Calculated properties

compound & space group & functional & minimum distance between any two atoms [Å] \\
\hline
Ni3 Sn4 & C2/m, no. 12 & DFT (LDA) & 2.496 \\